Task: estimate the r2SCANh result for CuMg31Ti7NbN32 (P1).
Answer: calculated energy gap including spin-orbit interaction 1.80 eV and energy above the convex hull of competing phases 57 meV atom⁻¹

Task: estimate the HSE06 result for Gd8Ti4O19 (P-1).
Answer: calculated energy gap including spin-orbit interaction 2.02 eV

Q: What does HSE06 give for NaLi2Mg6Ga3Te12 (Pmn2_1)?
A: The calculated energy gap including spin-orbit interaction is 2.41 eV.

Q: What does r2SCANh give for Li4Ta7PoO22 (R3)?
A: The calculated energy gap including spin-orbit interaction is 1.84 eV, the ρ_calc is 7.45 g/cc and the energy above the convex hull of competing phases is 48 meV atom⁻¹.

Task: estimate the HSE06 result for NaSr5Ca2MnMo7O32 (P2).
Answer: calculated energy gap including spin-orbit interaction 2.29 eV

Task: estimate the HSE06+D3 result for Cs6As2Se7 (P-1).
Answer: calculated energy gap including spin-orbit interaction 1.75 eV and energy above the convex hull of competing phases 13 meV atom⁻¹

Task: estimate the HSE06 result for BiHf5Si5BO24 (Imm2).
Answer: calculated energy gap including spin-orbit interaction 2.51 eV

Q: What does r2SCANh give for Zn16PbSn7Si8P32 (P-4)?
A: The calculated energy gap including spin-orbit interaction is 1.70 eV, the ρ_calc is 4.13 g/cc and the energy above the convex hull of competing phases is 20 meV atom⁻¹.